RhAgCuAl5 (space group P3m1)
functional: r2SCAN
mean density of states in a window of roughly ±0.2 eV centred on E_F: 0.301 states/eV per atom

Sr3Rh7Cu2 (space group R-3m), under 2.5 GPa pressure
functional: LDA
mean density of states in a window of roughly ±0.4 eV centred on E_F: 1.206 states/eV per atom

Sb2GeTe4 (space group I-4m2)
functional: LDA
remark: doubtful: it includes the strain energy of another functional's geometry
ΔH_f: 0.04 eV per atom
lab value: Sb2GeTe4 (phase not stated): formation enthalpy = -92 kJ/mol

TiNiCo2 (space group P4/mmm), under 7.5 GPa pressure
functional: AM05
total magnetic moment per atom: 0.37 μB/atom

In5C3As (space group P6_3mc)
functional: SevenNet-0 (machine-learned potential)
ΔH_f: 0.76 eV per atom

NbRu5CoAl5 (space group I-4m2), under 6 GPa pressure
functional: r2SCAN+rVV10
mean atomic volume: 13.0 Å3/atom

Cs2SnF2Br4 (space group C2/m)
functional: r2SCAN
remark: doubtful
directionally averaged hole effective mass (harmonic mean): 1.319 m₀

Na2AuCoO4 (space group Pm), +2% biaxial strain in the (100) plane
functional: PBEsol
unit-cell edge length a: 3.659 Å
b-axis lattice constant: 5.641 Å
c-axis lattice parameter: 5.900 Å
D_calc: 5.248 g/cc
mean distance to the closest neighbouring atom: 1.991 Å
minimum distance from Na to its nearest neighbors: 2.366 Å